[r2SCAN] Pt3CuB (space group C2/m): elastic stiffness C11 = 329 GPa, elastic stiffness C12 = 179 GPa, elastic stiffness C13 = 126 GPa, elastic stiffness C22 = 313 GPa, elastic stiffness C23 = 131 GPa, elastic stiffness C33 = 315 GPa